Relaxed structures from a DFT study of S on O's site next to Zn on Ga's site in Ga2O3 (C2/m); at a 6-fold site of Ga and a 4-fold site of O

They can include metastable forms, forms that only their symmetry keeps from distorting, and reference structures, such as a clean host or a free molecule. Many lattices were held, and may come from another functional. Learned potentials proposed many of the starting structures, and made any amorphous part.

A supercell with the defect (31 Ga, 47 O, 1 S and 1 Zn atoms, charge +3), relaxed in r2SCAN:
80
Lattice="-7.5171 -1.5199 5.6388 -6.1283 7.5996 -0.0022 -4.7395 -7.5996 -5.6432" pbc="T T T"
O -8.801 -3.073 -5.373
Ga -6.909 -6.129 -4.676
Ga -6.873 -3.051 -4.738
O -5.011 -6.182 -4.267
Ga -10.185 -3.081 -4.182
O -11.165 -1.57 -4.2
Ga -4.085 -4.674 -3.874
Ga -10.144 -0.077 -3.896
O -7.079 -4.561 -3.62
O -7.322 -7.594 -3.439
O -7.212 -1.621 -3.447
O -9.408 -5.87 -2.387
O -9.408 -3.237 -2.405
O -9.712 3.036 -2.153
O -3.534 -1.527 -2.145
O -9.656 -0.058 -2.137
Ga -6.603 -4.58 -1.879
Ga -13.03 -3.012 -1.75
Ga -12.978 -0.027 -1.673
O -12.032 -4.53 -1.619
S -8.978 -4.548 -1.637
Ga -6.869 -1.539 -1.64
Ga -6.817 1.486 -1.599
O -5.833 -3.041 -1.351
O -11.948 -1.552 -1.399
O -11.952 1.479 -1.365
O -5.853 3.046 -1.447
O -5.848 -0.043 -1.322
Ga -3.925 -3.026 -0.978
Ga -3.931 0.001 -1.034
Ga -10.034 1.516 -1.004
Ga -10.075 -7.725 -0.875
Ga -10.123 -1.418 -0.866
O -14.288 -3.043 -0.378
O -14.321 0.037 -0.353
O -8.161 4.562 -0.365
O -8.207 -1.577 -0.324
O -2.018 -0.006 -0.342
O -8.166 1.511 -0.327
Zn -10.792 -4.542 -0.236
O -4.072 1.534 0.295
O -10.261 3.051 0.343
O -16.352 -1.616 0.399
O -4.107 -1.498 0.365
O -10.246 0.057 0.394
O -10.202 -6.262 0.491
O -10.233 -2.833 0.521
Ga -8.384 3.068 1.044
Ga -8.346 6.093 1.043
Ga -14.48 -1.606 1.08
Ga -8.332 0.068 1.079
O -12.382 -4.567 1.234
Ga -14.516 1.347 1.236
Ga -8.381 -2.851 1.253
O -12.634 1.554 1.31
O -6.461 3.027 1.329
O -6.478 -2.997 1.358
O -12.599 -1.47 1.357
O -6.423 0.021 1.457
Ga -5.443 1.535 1.499
Ga -11.613 3.069 1.621
Ga -5.41 -1.507 1.691
Ga -11.606 0.053 1.662
Ga -11.64 -2.946 1.805
O -8.699 -4.548 2.091
O -8.789 4.595 2.15
O -8.774 1.552 2.163
O -8.702 -1.373 2.315
O -14.882 -0.132 2.29
O -11.119 -0.02 3.41
O -11.089 3.043 3.371
O -11.081 6.096 3.472
Ga -8.248 1.523 3.889
Ga -14.385 3.044 3.933
Ga -8.152 -1.465 4.063
O -13.365 4.552 4.24
O -7.146 0.077 4.268
Ga -11.428 1.517 4.511
Ga -11.448 4.519 4.55
O -9.538 1.5 5.196

A supercell with the defect (31 Ga, 47 O, 1 S and 1 Zn atoms, charge +3), relaxed in HSE06:
80
Lattice="-7.5171 -1.5199 5.6388 -6.1283 7.5996 -0.0022 -4.7395 -7.5996 -5.6432" pbc="T T T"
Ga -6.903 -6.134 -4.68
Ga -6.87 -3.053 -4.748
O -5.001 -6.185 -4.275
Ga -10.188 -3.085 -4.2
O -11.158 -1.576 -4.211
Ga -4.09 -4.674 -3.884
Ga -10.155 -0.082 -3.892
O -7.041 -4.563 -3.635
O -7.294 -7.597 -3.44
O -7.184 -1.626 -3.445
O -9.395 -5.854 -2.422
O -9.397 -3.251 -2.442
O -9.763 3.036 -2.155
O -3.574 -1.524 -2.143
O -9.688 -0.052 -2.133
Ga -6.585 -4.577 -1.898
S -8.97 -4.546 -1.675
Ga -13.017 -3.013 -1.745
Ga -12.982 -0.024 -1.671
O -12.034 -4.529 -1.599
Ga -6.869 -1.54 -1.636
Ga -6.819 1.486 -1.594
O -11.952 -1.546 -1.393
O -11.97 1.483 -1.357
O -5.863 3.044 -1.443
O -5.851 -3.045 -1.334
O -5.861 -0.042 -1.316
Ga -3.936 -3.023 -0.975
Ga -3.94 0.002 -1.034
Ga -10.046 1.522 -1.003
Ga -10.082 -7.747 -0.855
Ga -10.133 -1.398 -0.846
O -14.29 -3.048 -0.388
O -14.329 0.036 -0.364
O -2.019 -0.005 -0.351
O -8.171 4.561 -0.378
O -8.215 -1.574 -0.331
O -8.176 1.511 -0.336
Zn -10.765 -4.539 -0.238
O -4.068 1.531 0.294
O -4.06 4.524 0.265
O -16.348 -1.621 0.419
O -4.107 -1.499 0.379
O -10.25 0.065 0.41
O -10.263 3.053 0.354
O -10.196 -6.263 0.5
O -10.229 -2.827 0.531
Ga -8.384 3.071 1.047
Ga -8.344 6.091 1.045
Ga -14.477 -1.614 1.089
Ga -8.327 0.076 1.083
O -12.37 -4.567 1.229
Ga -14.515 1.344 1.241
Ga -8.378 -2.843 1.26
O -12.637 1.551 1.31
O -6.457 3.027 1.313
O -6.478 -2.992 1.361
O -12.596 -1.476 1.352
O -6.415 0.026 1.45
Ga -5.446 1.539 1.483
Ga -11.627 3.07 1.613
Ga -5.417 -1.504 1.693
Ga -11.62 0.05 1.662
Ga -11.645 -2.95 1.802
O -8.68 -4.545 2.094
O -8.741 1.555 2.166
O -8.759 4.595 2.154
O -8.677 -1.369 2.318
O -14.859 -0.132 2.292
O -11.146 -0.023 3.405
O -11.116 3.038 3.361
O -11.107 6.088 3.474
Ga -8.235 1.526 3.894
Ga -14.381 3.043 3.938
Ga -8.149 -1.466 4.067
O -13.372 4.552 4.244
O -7.145 0.074 4.273
Ga -11.428 1.514 4.501
Ga -11.45 4.508 4.54
O -9.54 1.499 5.177

A supercell with the defect (31 Ga, 47 O, 1 S and 1 Zn atoms, charge +3), relaxed in PBEsol:
80
Lattice="-7.5171 -1.5199 5.6388 -6.1283 7.5996 -0.0022 -4.7395 -7.5996 -5.6432" pbc="T T T"
O -8.801 -3.073 -5.378
Ga -6.907 -6.129 -4.674
Ga -6.874 -3.051 -4.737
O -5.008 -6.18 -4.265
Ga -10.185 -3.082 -4.186
O -11.163 -1.571 -4.196
Ga -4.084 -4.672 -3.869
Ga -10.146 -0.077 -3.894
O -7.088 -4.562 -3.622
O -7.327 -7.594 -3.441
O -7.216 -1.621 -3.447
O -9.408 -5.878 -2.394
O -9.407 -3.23 -2.41
O -3.529 -1.527 -2.143
O -9.649 -0.059 -2.136
O -9.706 3.036 -2.15
Ga -6.602 -4.58 -1.882
Ga -13.028 -3.011 -1.749
Ga -12.981 -0.023 -1.676
O -12.028 -4.529 -1.627
S -8.981 -4.549 -1.64
Ga -6.871 -1.541 -1.642
Ga -6.817 1.485 -1.599
O -5.854 3.044 -1.45
O -11.952 -1.548 -1.4
O -11.954 1.48 -1.364
O -5.837 -3.043 -1.35
O -5.852 -0.044 -1.322
Ga -3.928 -3.026 -0.976
Ga -3.932 0.001 -1.038
Ga -10.035 1.516 -1.006
Ga -10.078 -7.723 -0.875
Ga -10.128 -1.42 -0.867
O -14.289 -3.043 -0.378
O -14.322 0.041 -0.354
O -8.161 4.563 -0.362
O -8.209 -1.581 -0.325
O -2.016 -0.005 -0.342
O -8.166 1.51 -0.325
Zn -10.793 -4.541 -0.24
O -4.071 1.533 0.289
O -10.262 3.05 0.345
O -16.352 -1.614 0.4
O -4.108 -1.498 0.366
O -10.247 0.055 0.394
O -10.201 -6.256 0.492
O -10.233 -2.836 0.522
Ga -8.344 6.092 1.047
Ga -14.481 -1.605 1.085
Ga -8.33 0.067 1.082
Ga -8.384 3.067 1.05
O -12.382 -4.569 1.234
Ga -14.513 1.35 1.241
Ga -8.379 -2.853 1.258
O -12.631 1.552 1.307
O -6.459 3.027 1.326
O -6.475 -2.996 1.357
O -12.598 -1.474 1.355
O -6.421 0.021 1.46
Ga -5.444 1.535 1.492
Ga -11.616 3.069 1.622
Ga -5.409 -1.506 1.693
Ga -11.609 0.05 1.661
Ga -11.642 -2.949 1.81
O -8.701 -4.547 2.096
O -8.78 1.55 2.165
O -8.796 4.595 2.152
O -8.707 -1.375 2.316
O -14.89 -0.129 2.291
O -11.114 -0.021 3.407
O -11.083 3.043 3.369
O -11.075 6.096 3.472
Ga -8.246 1.526 3.89
Ga -14.383 3.043 3.938
Ga -8.151 -1.465 4.062
O -13.366 4.552 4.241
O -7.149 0.077 4.268
Ga -11.427 1.516 4.504
Ga -11.448 4.519 4.544
O -9.538 1.5 5.195

A supercell with the defect (31 Ga, 47 O, 1 S and 1 Zn atoms, charge +3), relaxed in RPBE:
80
Lattice="-7.5171 -1.5199 5.6388 -6.1283 7.5996 -0.0022 -4.7395 -7.5996 -5.6432" pbc="T T T"
O -8.814 -3.071 -5.371
Ga -6.917 -6.124 -4.657
Ga -6.887 -3.05 -4.715
O -5.02 -6.179 -4.24
Ga -10.183 -3.084 -4.16
O -11.171 -1.572 -4.17
Ga -4.075 -4.675 -3.856
Ga -10.133 -0.076 -3.897
O -7.146 -4.561 -3.594
O -7.381 -7.592 -3.431
O -7.281 -1.613 -3.441
O -9.403 -3.221 -2.359
O -9.402 -5.888 -2.346
O -3.457 -1.529 -2.152
O -9.626 3.037 -2.155
O -9.594 -0.072 -2.147
Ga -6.608 -4.581 -1.859
Ga -13.046 -3.012 -1.757
O -12.023 -4.529 -1.675
Ga -12.979 -0.026 -1.677
S -8.97 -4.55 -1.587
Ga -6.876 -1.535 -1.646
Ga -6.811 1.486 -1.605
O -5.842 3.048 -1.472
O -5.815 -3.034 -1.38
O -11.95 -1.555 -1.412
O -11.936 1.476 -1.376
O -5.835 -0.045 -1.337
Ga -3.909 -3.027 -0.985
Ga -3.914 0.002 -1.046
Ga -10.012 1.508 -1.018
Ga -10.066 -7.699 -0.908
Ga -10.116 -1.443 -0.895
O -14.279 -3.041 -0.363
O -8.194 -1.585 -0.314
O -14.309 0.044 -0.344
O -2.003 -0.005 -0.328
O -8.144 1.507 -0.314
O -8.141 4.563 -0.344
Zn -10.836 -4.541 -0.238
O -4.115 -1.496 0.348
O -4.082 1.536 0.291
O -10.267 3.046 0.328
O -16.367 -1.608 0.375
O -10.252 0.046 0.375
O -10.213 -6.258 0.48
O -10.244 -2.836 0.513
Ga -14.493 -1.596 1.084
Ga -8.339 0.056 1.083
Ga -8.389 3.063 1.058
Ga -8.35 6.094 1.055
Ga -14.52 1.355 1.239
O -12.401 -4.568 1.259
O -6.477 -3.006 1.343
Ga -8.387 -2.862 1.26
O -12.633 1.56 1.297
O -6.459 3.022 1.34
O -12.607 -1.468 1.374
O -6.428 0.016 1.483
Ga -5.439 1.528 1.515
Ga -11.601 3.068 1.628
Ga -5.402 -1.515 1.688
Ga -11.598 0.057 1.66
Ga -11.638 -2.941 1.822
O -8.739 -4.55 2.093
O -8.838 1.543 2.164
O -8.854 4.596 2.152
O -8.748 -1.383 2.322
O -14.933 -0.125 2.295
O -11.069 -0.015 3.403
O -11.036 3.047 3.371
O -11.028 6.102 3.46
Ga -8.264 1.526 3.882
Ga -14.391 3.043 3.931
Ga -8.15 -1.464 4.061
O -13.358 4.551 4.223
O -7.148 0.084 4.257
Ga -11.422 1.52 4.509
Ga -11.442 4.527 4.544
O -9.526 1.501 5.218
